## amorphous In-Ga-Zn-O (In:Ga:Zn = 2:1:3), O atom (neighbours Ga at 1.91 Å (which has 4 O), In at 2.16 Å (6 O), In at 2.19 Å (6 O), In at 2.30 Å (6 O)), defect-free quenched configuration #6, spectral broadening 1 eV, measured ZnO peak used as the energy calibration standard
r2SCAN with a full core hole results
remark: not checked against measurements; a learned potential made the glass
O K-edge absorption cross section at the 1st of 2 peaks: 0.86 Mb
peak absorption cross section at the oxygen K edge (2nd peak out of 2): 1.00 Mb

## amorphous Ga-Zn oxide (Ga:Zn = 1:1), O atom (of a hydroxyl; neighbours Zn at 1.95 Å (which has 4 O), Zn at 1.95 Å (4 O), Zn at 2.35 Å (4 O); H at 0.970 Å; 0.97 Å from the defect) at interstitial H (charge +1; as a hydroxyl; nearest metals Zn at 2.3 Å, Zn at 2.4 Å, Zn at 2.5 Å, Zn at 2.8 Å and Zn at 3.2 Å), 1 eV broadening, energy scale calibrated to ZnO's measured peak
r2SCAN with a full core hole results
remark: not checked against measurements; a learned potential made the glass
O K-edge absorption cross section at the 1st of 2 peaks: 1.53 Mb
peak absorption cross section at the oxygen K edge (2nd peak out of 2): 0.50 Mb